DFT results

* Cu2HgSiSSe3 [Cm, No. 8]: r²SCAN+D3(BJ)+SOC hole mass (harmonic mean over directions) 0.267 m_e
* TlCdInBr6 [P312, No. 149]: DFT (LDA) hole mass (harmonic mean over directions) 0.822 m_e
* Pb2Sn2HgS5 [Cm, No. 8]: DFT (r2SCAN) (remark: doubtful) hole mass (harmonic mean over directions) 0.646 m_e
* Fr5AuBr4 [I4/mmm]: DFT (r2SCAN) hole mass (harmonic mean over directions) 0.794 m_e
* CsCdBrCl2 [P4/mmm, No. 123]: LAK hole mass (harmonic mean over directions) 0.620 m_e
* NaZnAsO4 [I-4, No. 82]: DFT (r2SCAN) (remark: doubtful) hole mass (harmonic mean over directions) 3.066 m_e
* Sb2OSSe [C2/m, No. 12]: MS-B86bl hole mass (harmonic mean over directions) 0.836 m_e
* HfZrTi2S8 [C2/m, No. 12]: TASK hole mass (harmonic mean over directions) 0.342 m_e
* Fr4TlBr5 [I4, No. 79]: LAK (remark: doubtful) hole mass (harmonic mean over directions) 2.953 m_e
* K2Sb2STe2Se [P1, No. 1]: DFT (PBEsol) hole mass (harmonic mean over directions) 0.374 m_e, energy of mixing from K2Sb2SSe3 and K2Sb2STe3 in the P1 structure 10.76 meV/atom
* SrCdAsI [R-3m, No. 166]: r²SCAN+D3(BJ) hole mass (harmonic mean over directions) 0.338 m_e
* GaAl2AsSb2 [Cm, No. 8]: DFT (r2SCAN) hole mass (harmonic mean over directions) 0.181 m_e
* HgSiO3 [R-3c]: DFT (PBEsol) hole mass (harmonic mean over directions) 2.311 m_e, shear modulus (Hill average) 109.5 GPa, Young's modulus (Hill average) 284.5 GPa, elastic constant C11 438.4 GPa, elastic constant C12 171.6 GPa, elastic constant C13 122.4 GPa
* Sr3GeO [Imma, No. 74]: DFT (r2SCAN) hole mass (harmonic mean over directions) 0.131 m_e
* Pb4SnS3Se2 [Cm, No. 8]: vdW-DF-cx hole mass (harmonic mean over directions) 0.205 m_e
* ZrTeSe4 [P2/m]: DFT (LDA) hole mass (harmonic mean over directions) 0.145 m_e
* Ga6P5As [C2, No. 5]: DFT (r2SCAN) hole mass (harmonic mean over directions) 0.212 m_e, shear modulus (Hill average) 56.13 GPa, Young's modulus (Hill average) 138.0 GPa, Poisson's ratio (Hill average) 0.230, Vickers hardness (empirical estimate) 8.476 GPa, longitudinal speed of sound in a polycrystal 6.066 km/s
* Ca2ZnO3 [Immm]: vdW-DF3-opt2 (remark: doubtful) hole mass (harmonic mean over directions) 1.378 m_e
* RbKCuAs [Ama2, No. 40]: DFT (PBEsol) (remark: doubtful) hole mass (harmonic mean over directions) 2.127 m_e
* Sb6S3Se2Te4 [Cm, No. 8]: r²SCAN+D3(BJ) hole mass (harmonic mean over directions) 0.245 m_e
* LiRhS2 [P-3m1, No. 164]: DFT (LDA) hole mass (harmonic mean over directions) 1.163 m_e
* In5GaAl2As8 [Amm2, No. 38]: r²SCAN+rVV10 hole mass (harmonic mean over directions) 0.120 m_e, energy of mixing from In3AlAs4 and Ga3AlAs4 in the I-42m structure 11.52 meV/atom
* ZrMnIrSi [F-43m, No. 216]: DFT (PBEsol) hole mass (harmonic mean over directions) 0.356 m_e
* Ba2AuN [R-3m, No. 166]: EV93 (remark: doubtful) hole mass (harmonic mean over directions) 0.570 m_e